Computed values

Task: estimate the r2SCAN result for Au₂Mn in I4/mmm.
Answer: unscreened plasma energy of free electrons 6.93 eV, least unscreened plasma energy over polarisations 6.84 eV, plasmonic quality −ε1/ε2 at 633 nm 0.18, sunlight absorbed by an opaque piece 37 %, daylight through a 10 nm film 38 % and width of hyperbolic range 0.00 eV

Q: What does r2SCAN give for Fe₂MnNSn in P4/mmm?
A: The unscreened plasma energy of free electrons is 3.76 eV, the least unscreened plasma energy over polarisations is 3.45 eV, the lowest plasmon is 15.34 eV, the sunlight absorbed by an opaque piece is 46 %, the daylight through a 10 nm film is 23 % and the width of hyperbolic range is 0.00 eV.

Q: What does r2SCAN give for La3RhAl3Si2 in P-62m?
A: The unscreened plasma energy of free electrons is 2.56 eV, the least unscreened plasma energy over polarisations is 2.31 eV, the lowest plasmon is 13.93 eV, the sunlight absorbed by an opaque piece is 48 %, the daylight through a 10 nm film is 18 % and the width of hyperbolic range is 0.00 eV.

Q: What does r2SCAN give for PtRh₅Y₆ in Cmmm?
A: The unscreened plasma energy of free electrons is 4.25 eV, the least unscreened plasma energy over polarisations is 3.80 eV, the lowest plasmon is 11.19 eV, the plasmonic quality −ε1/ε2 at 633 nm is 0.63, the sunlight absorbed by an opaque piece is 39 % and the daylight through a 10 nm film is 47 %.

Task: estimate the r2SCAN result for Ag₂GaMg₃ in P4/mmm.
Answer: unscreened plasma energy of free electrons 7.80 eV, least unscreened plasma energy over polarisations 7.38 eV, lowest plasmon 10.15 eV, plasmonic quality −ε1/ε2 at 633 nm 1.7, sunlight absorbed by an opaque piece 17 % and daylight through a 10 nm film 21 %

Q: What does r2SCAN give for AgPdScZn in F4̄3m?
A: The unscreened plasma energy of free electrons is 6.04 eV, the lowest plasmon is 2.13 eV, the width of clear window above plasmon is 0.00 eV, the plasmonic quality −ε1/ε2 at 633 nm is 1.5, the sunlight absorbed by an opaque piece is 33 % and the daylight through a 10 nm film is 56 %.

Q: What does r2SCAN give for Ga₇In₂ in P3̄1m?
A: The unscreened plasma energy of free electrons is 9.49 eV, the least unscreened plasma energy over polarisations is 8.68 eV, the lowest plasmon is 12.89 eV, the plasmonic quality −ε1/ε2 at 633 nm is 0.64, the sunlight absorbed by an opaque piece is 16 % and the daylight through a 10 nm film is 8 %.

Task: estimate the r2SCAN result for Ho₅Ir₃ in P6₃/mcm.
Answer: unscreened plasma energy of free electrons 2.28 eV, least unscreened plasma energy over polarisations 2.21 eV, lowest plasmon 12.78 eV, plasmonic quality −ε1/ε2 at 633 nm 0.17, sunlight absorbed by an opaque piece 41 % and daylight through a 10 nm film 24 %

Task: estimate the r2SCAN result for In₂P₄SiSn in Fmm2.
Answer: unscreened plasma energy of free electrons 1.55 eV, least unscreened plasma energy over polarisations 0.99 eV, lowest plasmon 15.31 eV, interband onset 0.87 eV, sunlight absorbed by an opaque piece 60 % and daylight through a 10 nm film 41 %

Q: What does r2SCAN give for Y2MgCo in P4/mmm?
A: The unscreened plasma energy of free electrons is 3.33 eV, the least unscreened plasma energy over polarisations is 2.61 eV, the lowest plasmon is 12.03 eV, the sunlight absorbed by an opaque piece is 45 %, the daylight through a 10 nm film is 27 % and the width of hyperbolic range is 0.00 eV.

Q: What does r2SCAN give for Sc2Rh4GeSi in Amm2?
A: The unscreened plasma energy of free electrons is 3.87 eV, the least unscreened plasma energy over polarisations is 3.59 eV, the lowest plasmon is 18.40 eV, the sunlight absorbed by an opaque piece is 49 %, the daylight through a 10 nm film is 26 % and the width of hyperbolic range is 0.00 eV.

Task: estimate the r2SCAN result for In₆Ni₆Sr in Immm.
Answer: unscreened plasma energy of free electrons 3.61 eV, least unscreened plasma energy over polarisations 2.59 eV, lowest plasmon 12.54 eV, plasmonic quality −ε1/ε2 at 633 nm 0.33, sunlight absorbed by an opaque piece 38 % and daylight through a 10 nm film 33 %